First-principles data

We ran HSE06 on Ge3 Si7 Sn2 in Pm, monoclinic and found that its computed largest energy gap near the Fermi level is 0.911 eV and its computed energy gap between occupied and unoccupied states is 0.911 eV. When neutral cadmium on the tellurium site (Cd_Te) (site 2 of 3) in Cd3 Hg1 Mg2 Te6 in P-4m2, tetragonal (simulation box of 24 atoms) is calculated with HSE06, the computed largest energy gap near the Fermi level is 0.926 eV and the computed energy gap between occupied and unoccupied states is 0.000 eV. When HP3-silicon disulfide is calculated with PBEsol+SOC, the computed largest energy gap near the Fermi level is 3.146 eV and the computed energy gap between occupied and unoccupied states is 3.146 eV. When Hg1 Se3 Te3 Zn5 in Cm, monoclinic is calculated with PBEsol, the computed largest energy gap near the Fermi level is 0.495 eV and the computed energy gap between occupied and unoccupied states is 0.495 eV. We ran RS-DDH on Tl substituting for Hg in HgZn2S2Se in P3m1 (1 in 4) and found that its computed largest energy gap near the Fermi level is 0.506 eV and its computed energy gap between occupied and unoccupied states is 0.000 eV. When a neutral vacant sodium site (Va_Na) (site 2 of 3) in Cl6 Lu1 Na3 in R3, rhombohedral (simulation box of 30 atoms) is calculated with r2SCAN+D4, the computed largest energy gap near the Fermi level is 6.076 eV and the computed energy gap between occupied and unoccupied states is 0.000 eV. We ran r2SCAN on europium at the gadolinium position (Eu_Gd) in M-type gadolinium tantalate (1 of 4 replaced) and found that its computed largest energy gap near the Fermi level is 3.373 eV and its computed energy gap between occupied and unoccupied states is 0.871 eV. We ran revPBE0 on zirconium at the zinc position (Zr_Zn) in lithium niobate-type zinc metagermanate (1 of 8 replaced) and found that its computed largest energy gap near the Fermi level is 4.157 eV and its computed energy gap between occupied and unoccupied states is 4.157 eV.